DFT results

DFT-PBEsol predicts that a (100)-oriented surface of ordered MnSi0.5Ge0.5 (space group P21) (film 13.7 angstroms in thickness) has a mean NN distance of 2.339 Å, a geometric slab thickness excluding atomic radii of 12.45 Å and a minimum distance between any two atoms of 2.290 Å.
DFT-PBEsol predicts that a (010)-oriented surface of Ga2InP2As (space group Imm2) (film 12.0 angstroms in thickness) has a mean NN distance of 2.398 Å, a geometric slab thickness excluding atomic radii of 10.67 Å and a minimum distance between any two atoms of 2.352 Å.
PBE+D3(BJ) predicts that an isolated sheet of ordered W0.5Mo0.5S2 (space group Pmmn) (2-layer) has a mean NN distance of 2.403 Å, a z_max − z_min of the atomic positions of 9.217 Å and an average spacing between neighboring layers of 6.075 Å.
DFT-PBEsol predicts that a (100)-oriented surface of tetragonal strontium hafnium oxide (space group I4/mcm) (film 5.7 angstroms in thickness) has a mean NN distance of 2.081 Å, a geometric slab thickness excluding atomic radii of 4.686 Å and a minimum distance between any two atoms of 1.920 Å.
DFT-PBE gives a (11-20)-oriented surface of SrZn2Sb2 (space group P-3m1) (film 4.6 angstroms in thickness) a mean NN distance of 2.794 Å, a geometric slab thickness excluding atomic radii of 2.755 Å and a minimum distance between any two atoms of 2.665 Å.
DFT-PBE gives an isolated sheet of B4P3N a mean NN distance of 1.650 Å, a z_max − z_min of the atomic positions of 0.000 Å, a lattice parameter a of 6.093 Å, an average distance between N and its 3 nearest neighbours of 1.525 Å and an average distance between P and its 3 nearest neighbours of 1.845 Å.
PBE+D3(BJ) gives an isolated sheet of YCBr (space group C2/m) (2-layer) a mean NN distance of 2.173 Å, a z_max − z_min of the atomic positions of 16.54 Å and an average spacing between neighboring layers of 9.834 Å.
DFT-PBEsol predicts that a (100)-oriented surface of LaCuCoGe2 (space group I-4m2) (film 8.3 angstroms in thickness) has a mean NN distance of 2.447 Å, a geometric slab thickness excluding atomic radii of 6.510 Å and a minimum distance between any two atoms of 2.333 Å.
PBE+D3(BJ) gives an isolated sheet of Bi4Sb2Te9 (space group C2/m) (2-layer) a mean NN distance of 3.054 Å, a z_max − z_min of the atomic positions of 17.74 Å and an average spacing between neighboring layers of 10.14 Å.
DFT-PBEsol predicts that the (010) surface of ScInAlN3 (space group Imm2) (4.5 Å film) has a mean NN distance of 2.112 Å, a geometric slab thickness excluding atomic radii of 2.392 Å and a minimum distance between any two atoms of 2.023 Å.
DFT-PBEsol gives the (010) surface of Sb4Se3Te3 (space group C2/m) (8.3 Å film) a mean NN distance of 2.673 Å, a geometric slab thickness excluding atomic radii of 8.202 Å and a minimum distance between any two atoms of 2.557 Å.
DFT-PBEsol gives a (001)-oriented surface of ordered Zr0.5Ti0.5O2 (space group I41/a) (film 5.2 angstroms in thickness) a mean NN distance of 1.879 Å, a geometric slab thickness excluding atomic radii of 4.367 Å and a minimum distance between any two atoms of 1.844 Å.
DFT-PBE gives a (100)-oriented surface of ordered Mg0.6Zn0.4O (space group C2/m) (film 8.7 angstroms in thickness) a mean NN distance of 1.998 Å, a geometric slab thickness excluding atomic radii of 7.814 Å and a minimum distance between any two atoms of 1.877 Å.
DFT (r2SCAN) gives a (001)-oriented surface of B1 lead monoselenide (film 12.5 angstroms in thickness) a mean NN distance of 2.855 Å, a geometric slab thickness excluding atomic radii of 9.120 Å and a minimum distance between any two atoms of 2.845 Å.
DFT-PBEsol gives the (010) surface of HfTiNbN3 (space group Imm2) (4.4 Å film) a mean NN distance of 2.134 Å, a geometric slab thickness excluding atomic radii of 2.579 Å and a minimum distance between any two atoms of 2.100 Å.
rev-vdW-DF2 gives an isolated sheet of Cr2SbBr2I (space group Pmm2) (1-layer-thick film) a mean NN distance of 2.592 Å, a z_max − z_min of the atomic positions of 5.954 Å, a lattice parameter a of 3.588 Å and a unit-cell edge length b of 5.658 Å.
DFT-PBEsol predicts that a (010)-oriented surface of LaY3O6 (space group Cm) (film 7.3 angstroms in thickness) has a mean NN distance of 2.193 Å, a geometric slab thickness excluding atomic radii of 6.481 Å and a minimum distance between any two atoms of 2.082 Å.
DFT-PBEsol predicts that the (10-10) surface of MoSiC2 (space group P63mc) (5.4 Å film) has a mean NN distance of 1.860 Å, a geometric slab thickness excluding atomic radii of 4.236 Å and a minimum distance between any two atoms of 1.811 Å.
DFT-PBEsol predicts that a (101)-oriented surface of ZrGeSb (space group P4/nmm) (film 10.4 angstroms in thickness) has a mean NN distance of 2.785 Å, a geometric slab thickness excluding atomic radii of 9.297 Å and a minimum distance between any two atoms of 2.602 Å.
DFT (LDA) predicts that a (001)-oriented surface of C11b niobium disilicide (space group I4/mmm) (film 4.1 angstroms in thickness) has a mean NN distance of 2.470 Å, a geometric slab thickness excluding atomic radii of 2.411 Å and a minimum distance between any two atoms of 2.411 Å.
DFT-PBEsol gives the (100) surface of Al5As2Sb3 (space group I-4m2) (8.5 Å film) a mean NN distance of 2.536 Å, a geometric slab thickness excluding atomic radii of 7.562 Å and a minimum distance between any two atoms of 2.438 Å.
DFT-PBEsol predicts that a (010)-oriented surface of TiHf2NbC4 (space group C2/m) (film 4.8 angstroms in thickness) has a mean NN distance of 2.167 Å, a geometric slab thickness excluding atomic radii of 3.167 Å and a minimum distance between any two atoms of 2.127 Å.
DFT (r2SCAN) gives a (11-20)-oriented surface of ordered In0.5Al0.5Sb (space group P3m1) (film 4.5 angstroms in thickness) a mean NN distance of 2.669 Å, a geometric slab thickness excluding atomic radii of 3.010 Å and a minimum distance between any two atoms of 2.628 Å.
DFT-PBE predicts that a (0001)-oriented film of SrCd2P2 (thickness t ≈ 15 Å (ordered-cell indices), Pb substitution at the outermost Cd sites) has a mean NN distance of 2.841 Å, a z_max − z_min of the atomic positions of 13.76 Å and a substituent–host NN distance in the slab of 2.873 Å.
DFT-PBEsol predicts that the (11-20) surface of Hf4C3N (space group R-3m) (6.5 Å film) has a mean NN distance of 2.130 Å, a geometric slab thickness excluding atomic radii of 4.725 Å and a minimum distance between any two atoms of 2.101 Å.
DFT-PBE gives a (100)-oriented surface of TiRuO4 (space group Cmmm) (film 6.5 angstroms in thickness) a mean NN distance of 1.889 Å, a geometric slab thickness excluding atomic radii of 5.942 Å and a minimum distance between any two atoms of 1.825 Å.
DFT-PBEsol predicts that the (010) surface of MoFeAl6 (space group C2/m) (9.1 Å film) (remark: doubtful) has a mean NN distance of 2.550 Å, a geometric slab thickness excluding atomic radii of 7.853 Å and a minimum distance between any two atoms of 2.361 Å.
DFT-PBE predicts that a (110)-oriented surface of rock-salt lithium chloride (space group Fm-3m) (film 3.6 angstroms in thickness) has a mean NN distance of 2.294 Å, a geometric slab thickness excluding atomic radii of 1.949 Å and a minimum distance between any two atoms of 2.294 Å.
DFT-PBEsol predicts that a (10-10)-oriented surface of α-hafnium metal (film 10.9 angstroms in thickness) has a mean NN distance of 3.052 Å, a geometric slab thickness excluding atomic radii of 8.907 Å and a minimum distance between any two atoms of 3.045 Å.
DFT-PBE predicts that a (010)-oriented surface of MoAl2 (space group Cmmm) (film 18.2 angstroms in thickness) has a mean NN distance of 2.636 Å, a geometric slab thickness excluding atomic radii of 16.57 Å and a minimum distance between any two atoms of 2.542 Å.
DFT (r2SCAN) gives a (001)-oriented surface of indium metal (space group I4/mmm) (film 9.1 angstroms in thickness) a mean NN distance of 3.330 Å and a geometric slab thickness excluding atomic radii of 6.909 Å.
DFT (r2SCAN) gives a (11-20)-oriented surface of ordered Cd0.5Zn0.5S0.5Se0.5 (space group R3m) (film 8.0 angstroms in thickness) a mean NN distance of 2.412 Å, a geometric slab thickness excluding atomic radii of 7.088 Å and a minimum distance between any two atoms of 2.258 Å.